TPSS run on VRuFe4 in F-43m, on the lattice of TaRuFe4 (remark: doubtful) finished: net magnetic moment μ = 1.31 Bohr magnetons per atom
DFT (PBEsol) run on Pb5S4Se in I4/mmm finished: lowest optical phonon frequency at Γ (imaginary shown as negative) = 25.85 1/cm
r2SCAN meta-GGA run on YLuH4 in P4/mmm, 1 + 1 superlattice finished: bulk resistivity × MFP, c direction = 15.10 10⁻¹⁶ Ω m²
DFT (PBEsol) run on Rb4HI3 in Pm-3m finished: effective mass of electrons = 0.56 mₑ
DFT (PBEsol) run on Fr2PIBr4 in I4mm (remark: without LO-TO splitting) finished: highest-frequency Γ mode without LO–TO splitting = 326 1/cm
DFT (PBEsol) run on pyrite-type SiN2, (001) biaxial strain, ε = +2.4% (remark: without LO-TO splitting) finished: highest-frequency Γ mode without LO–TO splitting = 989 1/cm
r2SCAN meta-GGA run on Y2ZnGa3 in P3m1 finished: basal-plane ρ_e-ph at room temperature = 75.22 μΩ-cm, phonon contribution to the c-axis resistivity at room temperature = 129.3 μΩ-cm, electron-phonon coupling strength λ = 1.421, electron mean free path λ (300 K) = 2.700 nm
r2SCAN meta-GGA run on PbCO2Cl in C2/m (remark: without LO-TO splitting) finished: highest-frequency Γ mode without LO–TO splitting = 1651 1/cm